Calculated properties

* the reaction IrH(CO)4(g) + 9/2 H2O2(g) → Ir(s) + 4 CO2(g) + 5 H2O(g): rev-vdW-DF2 (remark: this method missed its lab check, putting depositions too far uphill) electronic reaction energy ΔE$_r$ -15.96 eV, Gibbs free energy of reaction at 200 °C and 1 bar partial pressure of each gas -17.79 eV, Gibbs free energy of reaction at 300 °C and 1 bar partial pressure of each gas -18.18 eV, Gibbs free energy of reaction at 400 °C and 1 bar partial pressure of each gas -18.55 eV